Computed values

rev-vdW-DF2//r2SCAN+rVV10 predicts that the reaction Zn(CH3)2(g) → ZnCH3* + CH3* (dissociative adsorption; ZnCH3 goes to the As atom and CH3 to the Ga atom) at two bonded surface atoms (bare Ga and bare As) on bare GaAs(110) (A = 1.35 nm² per surface cell) (remark: r2SCAN+rVV10 missed its lab check on barriers; a barrierless path may exist; a lower path may exist) has a surface reaction barrier from the adsorbed reactant, E_act of 0.06 eV, an energy of the transition state above the separated reactants of -0.23 eV, a backward reaction barrier of 0.85 eV and an overall kinetic barrier (largest cumulative energy climb between any state and a later one) of 0.06 eV.
transition-state theory on r2SCAN+rVV10 predicts that tetrakis(dimethylamido)molybdenum adsorbed on a-Si3N4 with 4.3 NH2/nm² and 4.3 NH/nm² (A = 1.16 nm² per cell) (remark: not checked against measurements; one patch of a glass that a learned potential made; the reference surface relaxed to a lower form; the slab has a lower form) has an Arrhenius desorption activation energy of the intact molecule at 250 °C of 0.73 eV, a log10 of the pre-exponential factor for molecular desorption in s⁻¹ at 250 °C of 18.6, a log10 of the molecular desorption rate constant in s⁻¹ at 150 °C of 9.9, a log10 of the molecular desorption rate constant in s⁻¹ at 250 °C of 11.6 and a log10 of the molecular desorption rate constant in s⁻¹ at 350 °C of 12.7.
r2SCAN gives an O atom (bonded to 3 In and 1 Zn; 3.78 Å from the defect) at interstitial H (charge -1; as a hydroxyl; nearest metals Ga at 2.3 Å, In at 2.4 Å, In at 2.6 Å, Zn at 2.7 Å and In at 2.9 Å) in amorphous In-Ga-Zn oxide (In:Ga:Zn = 2:1:2) (remark: not checked against measurements; a learned potential made the glass; metals trap two of the electrons, and in HSE06 such forms are almost never as stable as charge +1; without the cell's charged background, about 0.2 eV higher per unit of positive charge; with the core hole its sign may differ) an O 1s BE shift (initial state only) vs. mean O BE of the defect-free film of -0.03 eV and an initial-state O 1s core-level shift (CLS) from the same atom's binding energy in the pristine structure of -0.13 eV.
r2SCAN+rVV10 gives monolayer H-WTe2 on a polar monolayer of α-In2Se3 (2×2 on √3×√3 cells, rotated by 30°, the polar layer strained to fit) (remark: not checked against measurements) a biaxial strain of the α-In2Se3 layer of 1.51 %, a magnitude of the electrostatic potential step across a lone α-In2Se3 layer on this lattice of 1.335 V and a biaxial strain of the H-WTe2 layer of 0.00 %.
r2SCAN predicts that a free-standing [110] nanowire (d = 1.46 nm) of NiAl (nickel monoaluminide) (space group Pm-3m) (58-atom Al29Ni29 repeat unit) (remark: this method missed its lab check on elements' work functions) has a workfunction ϕ of 4.38 eV.
r2SCAN+rVV10 predicts that one Li atom on free-standing monolayer 1T-HfSe2 with two Se vacancies, one in each face and as close as they can be (at the transition state for passing through) has a d⊥ from the sheet mid-plane of 0.00 Å, a net Bader charge of Li of 0.89 e, a nearest-neighbor Li–Hf distance of 2.90 Å and a deformation energy of the sheet of 0.86 eV.
r2SCAN gives zinc blende AlN with Gd on 33.3% of the cation sites (stress-free, one quasi-random Al32Gd16N48 cell) (remark: not checked against measurements) an energy referenced to the wurtzite polymorph of 83.8 meV per formula unit.
HSE06 gives the point defect P_{O} in InGaZnO4 (IGZO) (space group P2/m) (cation-ordered structure, lowest-energy configuration for each charge state) (remark: its two charges lie on unlike sites or axes; not checked against measurements) a defect level E(+1/-1) − Ev, hydrostatic strain with ΔV/V₀ = -1.5% of 2.565 eV, a defect level E(+1/-1) − Ev, hydrostatic strain with ΔV/V₀ = +1.5% of 2.616 eV, a thermodynamic transition level ε(+1/-1) relative to the valence band maximum under -2% biaxial strain in the (001) plane of 2.777 eV, a thermodynamic transition level ε(+1/-1) relative to the valence band maximum under +2% biaxial strain in the (001) plane of 2.413 eV, a (+1/-1) charge transition level above the VBM at -1% strain under uniaxial stress along [100] of 2.608 eV and a (+1/-1) charge transition level above the VBM at +1% strain under uniaxial stress along [100] of 2.554 eV.
HSE06 (partly with r2SCAN force constants) + T-matrix and Boltzmann transport gives the point defect Mg_{i} in AlN (aluminum nitride) (charge state +2, free-carrier scattering neglected, directionally averaged) (remark: the same calculation in r2SCAN missed its lab check on dopants that give free carriers; the defect's scattering is probably a little low) a 300 K lattice thermal conductivity at a defect density of 1E17 cm-3 of 340 W/(m·K), a lattice component of the thermal conductivity at 300 K with 1 × 10¹⁸ defects per cm³ of 335 W/(m·K), a phonon contribution to the thermal conductivity at 300 K with 1 × 10¹⁹ defects per cm³ of 299 W/(m·K), a phononic thermal conductivity at 300 K with 1 × 10²⁰ defects per cubic centimeter of 183 W/(m·K) and a phononic thermal conductivity at 300 K with 1 × 10²¹ defects per cubic centimetre of 76.0 W/(m·K).
detailed balance with unit sticking on rev-vdW-DF2 gives Mo/N-terminated β-Mo2N(001) with adsorbed MoO2Br (remark: this method missed its lab check on binding energies) a log10 k_des(200 °C) in s⁻¹ of -38.2, a log10 k_des(300 °C) in s⁻¹ of -28.2 and a log10 k_des(400 °C) in s⁻¹ of -21.3.
HSE06 on r2SCAN geometries predicts that Cu diffusion via vacancies in ZrC (zirconium carbide) (space group Fm-3m) (Zr-site substitutional–vacancy pair, vacancy also on the Zr site) (remark: not checked against measurements; a lower path may be missing; a hybrid on so coarse a k-mesh is unreliable in a metal; activation energies built on it missed their lab check) has a 3D migration barrier of 4.34 eV.
r2SCAN predicts that Al at the Σ11 (113)[1-10] symmetric tilt grain boundary in bcc Mo (most stable site, one solute atom per 0.99 nm²) has a shortest Al–Mo interatomic distance involving the solute of 2.54 Å, a QTAIM charge of the Al solute of 1.25 e and a V_Vor(Al solute) of 14.7 Å^3.
PBEsol on HSE06 geometries gives a nearest-neighbor H_{i}–C_{O} pair in HfZrO4 (HZO) (space group Pc) (polar orthorhombic phase, Hf and Zr in alternate (001) planes, charge 0, spin 1/2, on the O site with 2 Hf and 1 Zr at a mean 2.11 Å, about C1 symmetry, nucleus: Zr with 6 O at 2.05 to 2.29 Å and 1 C at 2.30 Å, 2.3 Å from the atom with the most spin) (remark: this charge is never the stable one; the isotropic part lacks core polarization) a ⁹¹Zr anisotropic hyperfine coupling constant b (A∥ = a + 2b) of -9.10 MHz.
HSE06 gives a regular Si-O bond near the interface of SiO2 on Si0.75Ge0.25(001) strained to Si (0.6 Å into the Si0.75Ge0.25 from interface 1, total charge 0, reaction: Si-O + H2O → Si-OH + H-O) (remark: one path at one site in one model; not checked against measurements) an EIS relative to neutral site + H2O(g) of 0.21 eV and a transition-state energy relative to the isolated neutral site and gas-phase H2O of 1.79 eV.
r2SCAN+rVV10//rev-vdW-DF2 gives the reaction Ru(EtCp)2(g) + 37 O3(g) → Ru(s) + 14 CO2(g) + 37 O2(g) + 9 H2O(g) (remark: this method missed its lab check, putting depositions too far uphill) an electronic contribution to the reaction energy of -141.99 eV, a free energy change of the reaction at 200 °C, 1 bar of each gas of -156.67 eV, a free energy change of the reaction at 300 °C, 1 bar of each gas of -159.86 eV and a free energy change of the reaction at 400 °C, 1 bar of each gas of -162.97 eV.
LAK + Boltzmann transport with a constant mean free path predicts that NbCoSi (space group Pnma) (r2SCAN structure, axes b < a < c) (remark: not checked against measurements) has an orbital contribution to the transverse MR ratio (3-axis avg., B·λ = 100 T·nm) of 2.0 %, an orbital contribution to the transverse MR ratio (3-axis avg., B·λ = 1000 T·nm) of 66 %, a longitudinal orbital MR (three-axis average, field × mean free path = 100 T nm) of 0.88 % and a longitudinal orbital MR (three-axis average, field × mean free path = 1000 T nm) of 20 %.
r2SCAN ΔSCF on HSE06 geometries gives a Hf atom (bonded to 4 O at 2.03 to 2.25 Å and 1 N at 2.21 Å; 1.1 Å into the amorphous HfO2 from the interface at the N face (000-1) of GaN) in a stack of HfO2-covered GaN(0001) (remark: atoms' shifts narrowly missed their lab check; one small model of the interface; the frozen core made Hf's shifts 21% too large in test molecules) a core-level shift (CLS) of Hf 4f from its mean binding energy at interior sites of the amorphous HfO2 of 0.37 eV.
r2SCAN+rVV10 gives Cl2 adsorbed on hydroxylated monoclinic HfO2(-111), with 2.3 terminal OH and 2.3 bridging OH per nm² (coverage 0.76 per nm², intact) a Q_Bader(adsorbate), net of -0.15 e and a change in vacuum level on adsorption of 0.18 eV.
HSE06 on r2SCAN geometries predicts that an O atom (bonded to 1 Ga and 2 Zn; 2.53 Å from the defect) at interstitial H (charge -1; as H on metal; nearest metals Ga at 1.6 Å, Zn at 2.4 Å, Ga at 3.0 Å, Ga at 3.2 Å and Zn at 3.3 Å) in amorphous ternary oxide containing gallium and zinc in a mole ratio of 1 to 1 (remark: such values missed their lab check; a learned potential made the glass; usually not the lowest form at this charge) has a ¹⁷O C_Q of 5.64 MHz.
PBE0-D3(BJ) gives the gas-phase reaction Bi(vinyl)3 → BiH(vinyl)2 + C2H2 an absolute wavenumber of the transition state's imaginary normal mode of 453 cm-1, an interatomic distance between carbon and hydrogen in the transition state, for the bond that breaks of 1.303 Å, an interatomic distance between bismuth and carbon in the transition state, for the bond that breaks of 3.103 Å and a Bi-H distance of the forming bond at the TS of 2.046 Å.
HSE06 on r2SCAN geometries predicts that an O atom (neighbours Ga at 1.87 Å (which has 4 O), Zn at 1.95 Å (4 O), Zn at 1.97 Å (3 O); 2.95 Å from the defect) at an O vacancy (charge +1; the missing O was bonded to 1 Ga and 2 Zn; nearest metals Zn at 1.5 Å, Zn at 1.8 Å, Ga at 2.9 Å, Zn at 3.0 Å and Zn at 3.5 Å) in amorphous ternary oxide containing gallium and zinc in a mole ratio of 1 to 5 (remark: not checked against measurements; a learned potential made the glass; it may ionize in a larger cell; this form is never the stable one in HSE06) has a ¹⁷O isotropic hyperfine coupling constant of -165 MHz, a smallest-magnitude principal value of the ¹⁷O hyperfine tensor of -155 MHz, a ¹⁷O hyperfine tensor eigenvalue of second-largest magnitude of -156 MHz and an oxygen-17 principal hyperfine parameter A of largest magnitude of -185 MHz.
ωB97M-V//ωB97X-D3(BJ) predicts that gaseous SiF3(NHtBu) (name: (tert-butylamino)trifluorosilane) has a N 2p component of the MO emptied upon vertical ionization of 69 %, a C 2p component of the MO emptied upon vertical ionization of 17 % and a hole-orbital RMS radius (vertical ionisation) of 1.6 Å.
r2SCAN+rVV10//rev-vdW-DF2 gives the (101) surface of Rh2Si (space group Pnma) (outer planes as cut: Rh/Rh/Rh/Si at depths of 0.0/0.2/0.4/0.7 Å, number 1 by rising energy of 2 such terminations, which differ deeper down, axes: 5.5 × 3.9 × 7.4 Å) (remark: not checked against measurements) a surface energy (at mid-range chemical potentials) of 3.0 J/m^2.
B2GP-PLYP-D3(BJ)//ωB97X-D3(BJ) predicts that gaseous Ru(allyl)(CO)3 (name: (allyl)tricarbonylruthenium) (remark: not checked against measurements) has a VIE of 7.49 eV, an adiabatic ionization potential of 6.86 eV, an EA_v of 1.87 eV, an adiabatic electron affinity (AEA) of 2.35 eV and a negative-ion vertical detachment energy of 2.97 eV.